Computed values

When the reaction O(surface) + 2 HBr(g) → 2 Br(surface) + H2O(g) on initially bare tetragonal SrTiO3(001), TiO2-ended, after replacing 0.8 O per nm² by 2 Br each (1.21 nm² cell) is calculated with r2SCAN+rVV10 (remark: not checked against measurements), the average reaction energy from zero to this coverage is -2.22 eV.
When the reaction 1/2 O2(g) → O(surface) on Cl-passivated Ge(111), one Cl per top Ge, with 21.7 nm⁻² O added by adsorption (surface area of 1.25 nm² per cell) is calculated with r2SCAN+rVV10 (remark: this method missed its lab check on metals; a rebuilt layer, which a real surface needn't reach), the average reaction energy from zero to this coverage is -2.54 eV and the interval-averaged reaction energy (coverage from 14.4/nm² to the current coverage) is -2.76 eV.
When the reaction H2S(g) → S(surface) + H2(g) on S-covered Al(100) at a coverage of 6.3 S atoms/nm², starting from the clean surface (surface area of 1.27 nm² per cell) is calculated with r2SCAN+rVV10 (remark: this method missed its lab check; a rebuilt layer, which a real surface needn't reach), the average reaction energy from zero to this coverage is -1.88 eV.
When the reaction OH(surface) + 1/2 F2(g) → F(surface) + 1/2 O2(g) + 1/2 H2(g) on OH/H-terminated GaN(10-10) (OH on every top Ga, H on every top N) with 4.1 OH nm⁻² exchanged for F (surface area of 0.99 nm² per cell) is calculated with r2SCAN+rVV10 (remark: not checked against measurements), the average reaction energy from zero to this coverage is -0.59 eV.
We ran RPBE//r2SCAN+rVV10 on the reaction O(surface) + Cl2(g) → 2 Cl(surface) + 1/2 O2(g) on initially bare anatase TiO2(001), after replacing 5.5 O per nm² by 2 Cl each (1.28 nm² cell) (remark: not checked against measurements; a rebuilt layer, which a real surface needn't reach; the starting surface has a lower form) and found that its average reaction energy from zero to this coverage is -0.23 eV.
We ran rev-vdW-DF2//r2SCAN+rVV10 on the reaction HF(g) → HF(surface, split or whole) on HF/GeO2(110) (rutile, 2.8 molecules nm⁻² adsorbed on the clean surface) (surface area of 1.07 nm² per cell) (remark: not checked against measurements; sensitive to the slab's thickness) and found that its average reaction energy from zero to this coverage is -1.57 eV and its interval-averaged reaction energy (coverage from 1.9/nm² to the current coverage) is -1.52 eV.
When the reaction 1/2 H2(g) → H(surface) on ZrN(100) surface carrying 2.4 adsorbed hydrogen atoms per nm², with no adsorbates beforehand (surface area of 0.84 nm² per cell) is calculated with r2SCAN+rVV10 (remark: not checked against measurements), the average reaction energy from zero to this coverage is -0.22 eV and the interval-averaged reaction energy (coverage from 1.2/nm² to the current coverage) is -0.17 eV.
We ran RPBE//r2SCAN+rVV10 on the reaction HF(g) → HF(surface, split or whole) on aminated m-HfO2(001) (3.8 μ-NH2/nm², 3.8 μ-OH/nm²) + 5.7 adsorbed HF/nm² (surface area of 1.05 nm² per cell) (remark: not checked against measurements; a rebuilt layer, which a real surface needn't reach; the starting surface has a lower form) and found that its average reaction energy from zero to this coverage is -1.40 eV and its interval-averaged reaction energy (coverage from 3.8/nm² to the current coverage) is -0.73 eV.
When the reaction H(surface) + 1/2 F2(g) → F(surface) + 1/2 H2(g) on diamond(100)-(2×1), with one H on each dimer atom, after replacing 11.9 H per nm² by F (surface area of 1.01 nm² per cell) is calculated with HSE06//r2SCAN+rVV10 (remark: r2SCAN+rVV10 missed its lab check on metals), the average reaction energy from zero to this coverage is -1.80 eV.
We ran HSE06//r2SCAN+rVV10 on the reaction HCl(g) → HCl(surface, split or whole) on initially bare α-MoO3(010) slab carrying 7.0 adsorbed HCl per nm² (surface area of 1.29 nm² per cell) (remark: not checked against measurements; a rebuilt layer, which a real surface needn't reach; the slab may be too thin) and found that its average reaction energy from zero to this coverage is -0.25 eV and its interval-averaged reaction energy (coverage from 5.4/nm² to the current coverage) is -0.37 eV.
We ran RPBE//r2SCAN+rVV10 on the reaction HF(g) → HF(surface, split or whole) on fluorinated MgO(111), with 13.1 bridging F per nm², after adsorbing 6.6 HF per nm² (0.92 nm² cell) (remark: not checked against measurements; a rebuilt layer, which a real surface needn't reach) and found that its average reaction energy from zero to this coverage is -1.04 eV and its interval-averaged reaction energy (coverage from 4.4/nm² to the current coverage) is -1.14 eV.
When the reaction O(surface) + 2 HCl(g) → 2 Cl(surface) + H2O(g) on initially bare Cu2O(111), after replacing 4.8 O per nm² by 2 Cl each (surface area of 1.24 nm² per cell) is calculated with HSE06//r2SCAN+rVV10 (remark: not checked against measurements; a rebuilt layer, which a real surface needn't reach), the average reaction energy from zero to this coverage is -2.33 eV and the interval-averaged reaction energy (coverage from 2.4/nm² to the current coverage) is -2.37 eV.
We ran RPBE//r2SCAN+rVV10 on the reaction H(surface) + HBr(g) → Br(surface) + H2(g) on 4H-SiC(000-1) with a full H monolayer on the surface C atoms, after 9.2 nm⁻² of the H have been replaced by Br (surface area of 0.98 nm² per cell) (remark: r2SCAN+rVV10 missed its lab check on metals; a rebuilt layer, which a real surface needn't reach; on the hexagonally stacked one of this polytype's two terraces) and found that its average reaction energy from zero to this coverage is 1.74 eV and its interval-averaged reaction energy (coverage from 6.1/nm² to the current coverage) is 2.82 eV.
We ran r2SCAN+rVV10 on the reaction HCl(g) → Cl(surface) + 1/2 H2(g) on Cl-covered Au(100) at a coverage of 17.8 Cl atoms/nm², starting from the clean surface (surface area of 1.34 nm² per cell) (remark: this method missed its lab check; a lower structure may exist; a rebuilt layer, which a real surface needn't reach) and found that its average reaction energy from zero to this coverage is 0.14 eV.
When the reaction 1/2 I2(g) → I(surface) on I-covered Si(111) at 3.9 I atoms/nm², starting from the clean (2×2) reconstruction with adatoms and rest atoms (surface area of 1.53 nm² per cell) is calculated with r2SCAN+rVV10 (remark: this method missed its lab check on metals; a rebuilt layer, which a real surface needn't reach), the average reaction energy from zero to this coverage is -2.03 eV and the interval-averaged reaction energy (coverage from 2.6/nm² to the current coverage) is -1.92 eV.
When the reaction 1/2 Br2(g) → Br(surface) on InP(110) surface carrying 12.2 adsorbed bromine atoms per nm², with no adsorbates beforehand (surface area of 1.47 nm² per cell) is calculated with RPBE//r2SCAN+rVV10 (remark: r2SCAN+rVV10 missed its lab check on metals; a rebuilt layer, which a real surface needn't reach), the average reaction energy from zero to this coverage is -0.96 eV and the interval-averaged reaction energy (coverage from 10.9/nm² to the current coverage) is -0.71 eV.
When the reaction H(g) → H(surface) on initially bare Ag(111), after adsorbing 6.9 H per nm² (0.86 nm² cell) is calculated with rev-vdW-DF2//r2SCAN+rVV10 (remark: r2SCAN+rVV10 missed its lab check), the average reaction energy from zero to this coverage is -2.26 eV.
When the reaction 1/2 Cl2(g) → Cl(surface) on In0.5Ga0.5As(110) surface carrying 5.5 adsorbed chlorine atoms per nm², with no adsorbates beforehand (surface area of 1.46 nm² per cell) is calculated with rev-vdW-DF2//r2SCAN+rVV10 (remark: r2SCAN+rVV10 missed its lab check on metals; a rebuilt layer, which a real surface needn't reach; the alloy is an ordered stand-in), the average reaction energy from zero to this coverage is -1.77 eV and the interval-averaged reaction energy (coverage from 4.1/nm² to the current coverage) is -1.90 eV.
We ran HSE06//r2SCAN+rVV10 on the reaction F(g) → F(surface) on GaAs(110) surface carrying 3.0 adsorbed fluorine atoms per nm², with no adsorbates beforehand (surface area of 1.35 nm² per cell) (remark: r2SCAN+rVV10 missed its lab check on metals; a rebuilt layer, which a real surface needn't reach) and found that its average reaction energy from zero to this coverage is -4.26 eV.
We ran HSE06//r2SCAN+rVV10 on the reaction OH(surface) + HBr(g) → Br(surface) + H2O(g) on hydroxylated m-ZrO2 (001) surface, bridging OH density 7.5 nm⁻², following replacement of 7.5 OH nm⁻² by Br (surface area of 1.07 nm² per cell) (remark: not checked against measurements) and found that its average reaction energy from zero to this coverage is 0.22 eV and its interval-averaged reaction energy (coverage from 5.6/nm² to the current coverage) is 0.74 eV.
When the reaction 1/2 O2(g) → O(surface) on O-covered Nb(110) at a coverage of 26.1 O atoms/nm², starting from the clean surface (surface area of 0.92 nm² per cell) is calculated with r2SCAN+rVV10 (remark: this method missed its lab check; a rebuilt layer, which a real surface needn't reach), the average reaction energy from zero to this coverage is -4.68 eV and the interval-averaged reaction energy (coverage from 19.5/nm² to the current coverage) is -4.22 eV.
We ran r2SCAN+rVV10 on the reaction O(surface) + 2 HBr(g) → 2 Br(surface) + H2O(g) on initially bare monoclinic WO3(001), after replacing 5.5 O per nm² by 2 Br each (1.08 nm² cell) (remark: not checked against measurements; a rebuilt layer, which a real surface needn't reach) and found that its average reaction energy from zero to this coverage is -0.27 eV and its interval-averaged reaction energy (coverage from 3.7/nm² to the current coverage) is 0.96 eV.
When the reaction O(surface) + H2S(g) → S(surface) + H2O(g) on initially bare bixbyite Y2O3(111), after replacing 9.3 O per nm² by S (1.94 nm² cell) is calculated with HSE06//r2SCAN+rVV10 (remark: not checked against measurements; a rebuilt layer, which a real surface needn't reach), the average reaction energy from zero to this coverage is 0.13 eV and the interval-averaged reaction energy (coverage from 6.2/nm² to the current coverage) is 0.35 eV.
When the reaction H2S(g) → S(surface) + H2(g) on S-covered Rh(100) at a coverage of 7.0 S atoms/nm², starting from the clean surface (surface area of 1.15 nm² per cell) is calculated with rev-vdW-DF2//r2SCAN+rVV10 (remark: r2SCAN+rVV10 missed its lab check; its electronic state is in doubt; r2SCAN+rVV10's magnetism here may be an artefact), the average reaction energy from zero to this coverage is -2.75 eV.